Simulation summary

platinum palladium silicide PtPdSi₂ (space group Pmc2₁, No. 26), Cu_{Pt} defect, substituted fraction x = 1/8
functional: DFT-PBEsol
substitution energy: 1.49 eV

nickel silicide NiSi, (001) film, roughly 9 Å in thickness, outermost Ni sites occupied by Pt
functional: DFT-PBEsol
mean nearest-neighbour distance: 2.340 angstrom
thickness d from the bottommost to the topmost atom: 7.862 angstrom
distance from a substituent to the closest unsubstituted atom of the slab: 2.324 angstrom

tantalum niobium nitride Ta₅NbN₆ (space group Cm, No. 8), V_{Ta}× defect (site 3 of 4), 24-atom supercell
functional: DFT (LDA)
remark: doubtful
electronic density of states near the Fermi level (within about 0.4 eV): 0.244 states/eV per atom

Fe-Pd compound FePd (space group R3̄m, No. 166), Au_{Pd} defect, substituted fraction x = 1/16
functional: DFT-PBE
electronic density of states near the Fermi level (within about 0.4 eV): 0.966 states/eV per atom
spin polarization near the Fermi level: -65.37 %
net magnetic moment of the simulation cell (spin only): 50.31 Bohr magnetons
highest spin magnetic moment among all atomic sites: 2.915 Bohr magnetons

TiGeSb(100) surface (space group P4/nmm, No. 129), 5.5 Å thin film
functional: DFT-PBEsol
mean nearest-neighbour distance: 2.713 angstrom
separation of the film's two opposite outermost atomic planes: 3.768 angstrom
shortest interatomic distance: 2.628 angstrom

samarium manganese silicide SmMn₂Si₂ (space group I4/mmm, No. 139), As_{Si} defect, substituted fraction x = 1/10
functional: DFT-PBEsol
substitution energy: -0.54 eV

anti-CdI2-type Ag₂F, Na_{Ag} defect, 5.56% Na substitution
functional: r2SCAN+D3(BJ)
remark: doubtful: the k-mesh, or the interpolation on it, may be too coarse
electronic density of states near the Fermi level (within about 0.4 eV): 0.106 states/eV per atom

zinc oxide ZnO, Hᵢ× defect, 36-atom supercell
functional: DFT-PBE
calculated largest eigenvalue gap in the neighborhood of the Fermi level: 0.929 eV
calculated energy gap between occupied and unoccupied states: 0.000 eV
experimental value: undoped ZnO (wurtzite, P63mc): band gap 3.37 eV (bulk)

PdPtSe₂S₂ (space group Pc, No. 7), sheet, 2 monolayers
functional: DFT-PBEsol
electron affinity (EA): 4.56 eV

GeSiCSn (space group R3m), (11-20) surface, 7.5 Å film
functional: DFT-PBEsol
IP: 4.55 eV

indium oxide In₂O₃, (0001) film, ~10 Å thick
functional: DFT (LDA)
calculated smallest valence-to-conduction band gap at the same k-point: 1.403 eV

hafnium zirconium oxide HfZrO₄ (space group Pc, No. 7)
functional: DFT (LDA)
calculated electronic band gap: 3.92 eV